{"compound": "AuCu2RhZn4", "space_group": "Pmmm", "method": "WC", "DOS within ~0.2 eV of E_F [states/eV per atom]": 0.336}
{"compound": "ReW3", "space_group": "Immm", "method": "SCAN", "DOS within ~0.2 eV of E_F [states/eV per atom]": 0.582, "mean Fermi velocity ⟨v_F⟩ [10⁵ m/s]": 6.712}
{"compound": "RbTi2PCl6", "space_group": "P4/mmm", "system": "on the lattice of RbZr2PCl6", "method": "PBEsol", "remark": "doubtful", "DOS within ~0.2 eV of E_F [states/eV per atom]": 0.691, "largest single-site spin moment (m_max) [μ_B]": 1.097}
{"compound": "HfPdSiW", "space_group": "Pmmm", "method": "LDA", "DOS within ~0.2 eV of E_F [states/eV per atom]": 0.552, "mean Fermi velocity ⟨v_F⟩ [10⁵ m/s]": 3.296}